* BaTe₂O₆ (Cmcm, no. 63): the study of doping limits (r2SCAN, against HSE06's band edges) p-type doping limit above the valence-band top 1.01 eV
* Hg2CdTe3 (Cc): the study of doping limits (r2SCAN+rVV10, against HSE06's band edges) p-type doping limit above the valence-band top -0.32 eV, n-type doping limit below the conduction-band bottom -0.43 eV
* CdBe4Te5 (I-4): the study of doping limits (r2SCAN, against HSE06's band edges) p-type doping limit above the valence-band top -0.67 eV, n-type doping limit below the conduction-band bottom 0.93 eV
* Pr3TmO6 (R-3): the study of doping limits (r2SCAN, against HSE06's band edges) p-type doping limit above the valence-band top 0.63 eV
* Cu2ZnGeTeSe3 (Cm): the study of doping limits (r2SCAN+rVV10, against HSE06's band edges) p-type doping limit above the valence-band top -0.17 eV, n-type doping limit below the conduction-band bottom 0.42 eV
* ZnMgLi₂N₂ (P4̄m2, no. 115): the study of doping limits (r2SCAN, against HSE06's band edges) p-type doping limit above the valence-band top 0.77 eV, n-type doping limit below the conduction-band bottom 1.20 eV
* MgZnGe2P4 (I-4): the study of doping limits (r2SCAN, against HSE06's band edges) p-type doping limit above the valence-band top 0.49 eV, n-type doping limit below the conduction-band bottom 0.341 eV
* cubic SnBaO₃: the study of doping limits (r2SCAN+rVV10, against HSE06's band edges) p-type doping limit above the valence-band top 0.69 eV, n-type doping limit below the conduction-band bottom -1.67 eV